Computed values

| formula | space group | case | functional | result |
|---|---|---|---|---|
| SrCaSb | I4/mmm | - | r2SCAN meta-GGA | volume 34.6 Å³ per atom |
| β-TeO3 | - | temperature: 300, bands: hse06, carriers: holes, doping: 19 | strained cells' stresses (r²SCAN) | longitudinal modulus, as AMSET was given it 267 GPa |